Computed values

- amorphous HfAl2O5 network, one He atom, energetically preferred site in one glass model, centered 2.28 Å from the nearest atom of the unperturbed network, closest approach He–O at 2.36 Å: rev-vdW-DF2 on r2SCAN+rVV10 geometries (remark: not checked against measurements; a learned potential made the glass) insertion energy (from the gas phase, negative when bound) 0.34 eV
- the reaction Ru(chd)(CO)3* → Ru(cyclo[CH2CHCHCHCHCH])(CO)3* + H* on Ru(0001), chd: 1,3-cyclohexadiene: harmonic transition-state theory on optB88-vdW//rev-vdW-DF2 (remark: the same calculation in rev-vdW-DF2 missed its lab check on barriers) log10 of the forward rate constant in s⁻¹ at 200 °C 9.7, log10 of the forward rate constant in s⁻¹ at 300 °C 10.5, log10 of the forward rate constant in s⁻¹ at 400 °C 11.0, log10 of the reverse rate constant in s⁻¹ at 300 °C, per site at unit coverages 5.3, log10 of the reactive sticking probability at 300 °C 0.0
- the gas-phase reaction Ru(C6H6) + Si(NH2)4 → RuH(NHSi(NH2)3)(C6H6), second reactant: a molecular model of an amino group; surface modeled: silicon nitride: PBE0-D3(BJ)//ωB97X-D3(BJ) (ωB97X-V for some structures) (remark: not checked against measurements; the new group bends back onto the metal, which a surface may not allow) ΔH_rxn at 298 K -191.4 kJ mol⁻¹
- anatase titanium dioxide, As_O: DFT-HSE06 (remark: this charge state isn't settled) r_min(As–O), charge state q = +7 1.72 Å, displacement of As from the lattice site in charge state +7 1.88 Å, r_min(As–O), charge state q = +5 1.78 Å, displacement of As from the lattice site in charge state +5 2.14 Å, r_min(As–Ti), charge state q = -1 2.33 Å, displacement of As from the lattice site in charge state -1 0.84 Å
- V_O + 2 H near the amorphous SiO2/amorphous InGaZnO4 interface, model 2, in the amorphous SiO2, 1.8 Å away from interface 2: DFT-r2SCAN (remark: one site in one model; a metastable level in HSE06; the same calculation in HSE06 missed its lab check) E(+1/0) − EV, with EV of amorphous InGaZnO4 0.83 eV
- unpassivated silicon (100) in the p(2×2) tilted-dimer structure, C atom (in C4F6, which has no bond to the surface; bonded to F and 2 C; one of 2 alike) of reacted octafluorocyclobutane (split into C4F6 (with no bond to the surface) and 2 × F (on Si)), surface coverage 0.85 nm⁻²: HSE06 ΔSCF on r2SCAN+rVV10 geometries (remark: its lab check passed, but had no case like this; other products may be lower; less sure, as electrons probably drifted into a level that the hole pulls down) C 1s XPS binding energy referred to the vacuum level of the surface before adsorption and calibrated to a single measured peak 293.64 eV
- the aqueous conversion of [Y(HO2)(OH)(H2O)5]⁺ (dodecahedral, singlet, ligand bound by 1 O and 1 OH, protonated at coordinated O) to [Y(HO2)(OH)(H2O)4]⁺ (pentagonal bipyramidal, singlet, ligand bound by 1 O and 1 OH, protonated at coordinated O), balanced by liquid water; ligand, in any protonation state: peroxide: ωB97M-V/SMD//B3LYP-D4 with 12 explicit outer waters and a learned potential's vibrations (remark: not checked against measurements; unsure by about 10 kJ/mol) standard Gibbs energy difference (products − reactants) at 25 °C 17.0 kJ mol⁻¹
- gaseous HfCl4(NH2Me): PBE0-D3(BJ) dipole moment of the molecule, μ 5.74 D, HOMO eigenvalue -8.79 eV, calculated ΔE_HOMO-LUMO 7.11 eV, zero-point correction 190.9 kJ mol⁻¹, absolute entropy at 298 K (standard state) 459 J/(mol K), harmonic frequency of the strongest IR band 368 cm^-1
- Ti5Si3(0001) slab with one Al atom substituted at the Ti site 1.1 Å below its Si/Ti-terminated surface: rev-vdW-DF2 (remark: this method missed its lab check on pure metals) E_f(Al_Ti) with respect to solid Al and Ti 1.05 eV
- a-InGaZnO (In:Ga:Zn = 2:2:1) with one O atom replaced by F, O site originally coordinated by Ga (1.79 Å) and two In (2.10 and 2.12 Å): DD-PBE0 (remark: a learned potential made the glass; not checked against measurements; one site in one model) transition level (-1/+1) below Ec -0.22 eV
- F-covered Cu(111) at a coverage of 27.3 F atoms/nm², starting from the clean surface, removal of one surface atom as Cu(g), 0.66 nm² supercell: r2SCAN+rVV10 (remark: not checked against measurements; a rebuilt layer, which a real surface needn't reach; an upper bound) removal energy at the easiest site found, with any ligands taken from the surface 4.19 eV
- monoclinic hafnium oxide, Nb_Hf, charge state -1, total spin 1, approximate point group C1: r2SCAN on HSE06 geometries total spin-up minus spin-down population of the Hf atoms 0.13 electrons, total spin-up minus spin-down population of the Nb atoms 1.43 electrons, total spin-up minus spin-down population of the O atoms 0.43 electrons
- SiCl3(ads) → SiCl2(ads) + Cl(ads) on CoSi(100) with mixed Co/Si termination: optB88-vdW//rev-vdW-DF2 (remark: the same calculation in rev-vdW-DF2 missed its lab check; the top lies below the separated reactants or products) forward activation barrier from the adsorbed reactant 0.13 eV
- InSb [F-43m], shifted antiphase boundary on (110), after sliding sideways from the ideal structure, repeated every 30 Å: TASK on r2SCAN geometries (remark: not checked against measurements; a shift away from the gap comes only from the repetition) calculated bandgap narrowing 0.053 eV, VBM shift relative to the perfect crystal 0.132 eV, conduction band minimum relative to that of the pristine bulk 0.079 eV
- OH-terminated α-cristobalite SiO2(101) with 4.9 single Si-OH groups per nm², band of the torsion of OH bonded to Hf (one mode per cell) at the reacting site before the step Hf-O-H* + HfCl4 → Hf-O-HfCl3* + HCl (earlier: HfCl4 binds at O-H and loses Cl as HCl, then H2O replaces the grafted group's Cl with OH, releasing HCl (three times)), 1.6 nm² surface cell: r2SCAN+rVV10 (remark: such values missed their lab check in r2SCAN+rVV10; less sure, as it couples to atoms that were held) ω_harm 429 cm^-1, ω_harm (D in place of H) 327 cm^-1
- a-InGaZnO4 at a low density of 4.75 g/cm³, O atom (neighbours Zn at 1.90 Å (which has 4 O), Zn at 1.95 Å (4 O), In at 2.08 Å (5 O), Zn at 2.15 Å (3 O); 3.63 Å from the defect) at an O vacancy holding one H (charge +1; as H on metal; the missing O was bonded to 2 In and 1 Ga; nearest metals Ga at 1.9 Å, In at 2.4 Å, In at 2.9 Å, Zn at 3.3 Å and Zn at 4.0 Å): HSE06 ΔSCF on r2SCAN geometries (remark: not checked against measurements; a learned potential made the glass; without the cell's charged background, about 0.2 eV higher per unit of positive charge) O 1s core-level shift (CLS) from the mean O binding energy in the pristine film -0.23 eV
- hydrolytic cleavage of the silicon–germanium bond of the SiGe model compound Si(GeH3)2(OH)-GeH3 by H2O in an aqueous medium, associative mechanism, in pure water, 3 extra water molecules treated explicitly: ωB97M-V/SMD//B3LYP-D4 (remark: this method missed its lab check) ΔGRC relative to isolated reactants (T = 25 °C) 11.9 kJ mol⁻¹, free energy of intermediate 1 (adduct) at 25 °C with respect to the separated reactants 83.6 kJ mol⁻¹, Gibbs energy ΔG of transition state 2 (transfer of hydrogen) relative to the infinitely separated reactants at 25 °C 94.1 kJ mol⁻¹, Gibbs free energy of the second intermediate (adduct) relative to the separated reactants at 25 °C 90.6 kJ mol⁻¹, free energy of the third transition state (Si-Ge bond breaking with hydrogen transfer) with respect to the isolated reactants at 25 °C 93.7 kJ mol⁻¹, Gibbs free energy of intermediate 3 (bond cleaved, new group on the central atom) relative to the separated reactants at 25 °C 69.0 kJ mol⁻¹
- disilicon dinitride oxide [No. 36], Vac_O–Al_Si, charge 0, spin 1/2, about C1 symmetry, nucleus: Al with 3 N at 1.79 to 1.80 Å, part of the defect, 3.14 Å from the atom with the most spin: DFT-HSE06 (remark: this charge is never the stable one; the isotropic part lacks core polarization) ²⁷Al principal hyperfine constant Aii (smallest in magnitude) 54.4 MHz, intermediate-magnitude principal value of the ²⁷Al hyperfine tensor 54.6 MHz, principal ²⁷Al hyperfine coupling of largest magnitude 90.7 MHz
- an SnS-type monolayer of SnS, at -2% strain along the armchair axis with the other axis held, uniform polarization reversal at fixed lattice: r2SCAN+rVV10 (remark: not checked against measurements) E_barrier (polarization switching) 65.00 meV per 4-atom cell
- nitrided SiO2 film on the Si(110) substrate, N atom (bonded to 3 Si at 1.69 to 1.78 Å; 0.0 Å from the defect's centre; 0.2 Å into the Si from the interface) at an N dangling bond (backed by two Si) (charge +1; 0.2 Å into the Si from the interface) in a stack: HSE06 ΔSCF (remark: atoms' shifts narrowly missed their lab check; one small model of the interface; the defect has rebonded away from its first site) N 1s BE (vs. Si VBM, calibrated to one measured peak) 397.59 eV
- one Pd atom on a free-standing pristine MoTe2 monolayer with the trigonal prismatic 1H structure, adsorption site, 63-atom periodic sheet: HSE06+rVV10 on r2SCAN+rVV10 geometries HOMO energy relative to the vacuum level on the atom's side -5.25 eV, lowest unoccupied level relative to vacuum on the atom side -3.72 eV
- dissociative electron attachment to gas-phase BH producing B⁻ and H: B2GP-PLYP-D3(BJ)//ωB97X-D3(BJ) (remark: not checked against measurements) thermochemical threshold Eth(0 K) 3.18 eV
- the gas-phase reaction GeH2(thf) → GeH2 + THF, thf: tetrahydrofuran: r2SCAN-D4//PBE0-D3(BJ) (remark: not checked against measurements) DH_298 (bond dissociation enthalpy) 82.6 kJ mol⁻¹
- HfO2:Be (3.12 cat%) in the monoclinic P21/c phase with compensating V_O on 1.56% of sites, -2% biaxial strain relative to the polar phase's (001) plane, lowest-energy orientation for this phase, one Hf31BeO63 SQS cell: DFT-r2SCAN (remark: not checked against measurements) shortest edge length of the pseudo-cubic unit cell 4.944 Å, intermediate pseudocubic lattice constant 5.143 Å, length of the longest pseudocubic cell edge 5.352 Å